First-principles data

LaKGeS4 [P21], neutral germanium-on-sulfur antisite (Ge(S)) (site 4 of 4), 28 atoms per supercell by LDA => computed max. energy gap near EF 0.829 eV, computed energy gap between occupied and unoccupied states 0.341 eV [measured: undoped LaKGeS4 (monoclinic, P21): band gap 3.4 eV]
GaIn5TeSe5 [P3m1], cadmium replacing gallium (Cd(Ga)), sublattice concentration 1/4 by HSE06+D3(BJ) => computed max. energy gap near EF 0.623 eV, computed energy gap between occupied and unoccupied states 0.000 eV, net spin magnetisation per cell 1 Bohr magnetons, maximum site-projected spin moment 0.111 Bohr magnetons
Zn2MgTe3 [Cc], bromine replacing tellurium (Br(Te)) (site 3 of 3), sublattice concentration 1/18 by HSE06 => computed max. energy gap near EF 2.229 eV, computed energy gap between occupied and unoccupied states 0.000 eV
GaNa5Ge2 [P21/m], neutral vacancy on the sodium sublattice (V(Na)) (13-fold site), 32 atoms per supercell by r2SCAN => computed max. energy gap near EF 0.420 eV, computed energy gap between occupied and unoccupied states 0.000 eV
ordered In0.5Ga0.5P0.5Sb0.5 [P3m1], germanium replacing gallium (Ge(Ga)), 25% Ge doping by HSE06 => computed max. energy gap near EF 0.409 eV, computed energy gap between occupied and unoccupied states 0.000 eV
SnGe2STe2 [P3m1], lead replacing germanium (Pb(Ge)) (next to 3 S and 3 Te), sublattice concentration 1/8 by r2SCAN => computed max. energy gap near EF 0.674 eV, computed energy gap between occupied and unoccupied states 0.674 eV
Cs2SbSnH [P-1], silicon replacing antimony (Si(Sb)), sublattice concentration 1/6 by HSE06 => computed max. energy gap near EF 0.611 eV, computed energy gap between occupied and unoccupied states 0.611 eV, net spin magnetisation per cell 1 Bohr magnetons, maximum site-projected spin moment 0.180 Bohr magnetons
KO2Cl [Cmcm], Te substituting for Cl, 1 in 8 by optB86b-vdW (remark: doubtful) => computed max. energy gap near EF 1.453 eV